First-principles data

| compound | symmetry | case | functional | remark | CBM effective mass [mₑ] | observed |
|---|---|---|---|---|---|---|
| SiO$_2$ | P6$_2$22, no. 180 | (0001) in-plane biaxial strain of -1.2% | PBE | doubtful: the differences between the cells may be largely numerical noise or rounding | 0.53 | SiO2 (amorphous): electron mass = 0.5 m_e (film, tunnelling effective mass, thermally grown thin oxide, Fowler-Nordheim tunnelling) |
| AlIn$_3$P$_2$As$_2$ | Cm, no. 8 | - | PBEsol | - | 0.05 | - |
| Na$_4$SbTaAs$_4$ | I222, no. 23 | - | PBE | - | 0.67 | - |
| HfSiO$_4$ | Ima2, no. 46 | uniaxial [100] strain of +1% | PBE | - | 0.77 | - |
| matlockite-type BaFI | P4/nmm, no. 129 | uniaxial [110] strain of -2.25% | PBE | - | 0.55 | - |
| SrBi2O4 | - | sheet, +1.5% biaxial strain in its plane | PBE | - | 0.75 | - |
| Au$_3$RbSe$_2$ | P-3m1, no. 164 | - | revPBE | - | 0.33 | - |
| SnHfSi$_2$O$_8$ | I-4m2, no. 119 | - | PBE | - | 0.41 | - |
| LuY$_2$LaO$_6$ | Cm, no. 8 | - | PBE | - | 1.24 | - |
| ZnPbSeTe | R3m, no. 160 | - | revPBE | doubtful: it relaxed to a cell whose proportions differ from the given one's by over 8% | 0.16 | - |
| Zr$_2$PbBaO$_6$ | Amm2, no. 38 | - | SCAN | doubtful | 1.03 | - |
| TaK$_2$SbO$_6$ | Fm-3m, no. 225 | - | r2SCAN | - | 0.36 | - |
| ordered W$_{0.5}$Mo$_{0.5}$S$_2$ | R3m, no. 160 | uniaxial [1-100] strain of -1.5% | GFN1-xTB (tight binding) | doubtful: it relaxed to a cell whose proportions differ from the given one's by over 8% | 0.89 | - |
| cubic perovskite ZnRbF$_3$ | - | (110) in-plane biaxial strain of -1% | PBEsol | - | 0.42 | - |
| Mg$_3$CdSTe$_3$ | Pmm2, no. 25 | - | PBEsol | - | 0.16 | - |
| NaCsClI | R3m, no. 160 | - | LDA | - | 0.34 | - |
| Cu2InGaO4 | P2/m | - | PBEsol | - | 0.47 | - |
| Ruddlesden-Popper ZrSr$_2$O$_4$ | - | biaxially strained by -4.5% in the (001) plane, cell otherwise fixed | PBEsol | doubtful | 0.47 | - |
| Hf$_2$BaSrO$_6$ | Cmmm, no. 65 | fixed SrBaTi$_2$O$_6$ cell | vdW-DF-cx | - | 0.41 | - |
| PbCsBrCl$_2$ perovskite | P4/mmm, no. 123 | - | PBEsol | - | 0.20 | - |
| AlGa$_5$P$_4$As$_2$ | Cm, no. 8 | - | PBEsol | doubtful | 0.15 | - |
| ZnSnO3 | R32 | - | PBEsol | - | 0.18 | - |
| CuAuLa$_2$Se$_4$ | Pma2, no. 28 | biaxially strained by -3.6% in the (001) plane, cell otherwise fixed | PBEsol | doubtful: the differences between the cells may be largely numerical noise or rounding | 0.40 | - |
| LuCsC$_2$O$_6$ | C2/c, no. 15 | uniaxial [100] strain of +1% | PBE | - | 1.01 | - |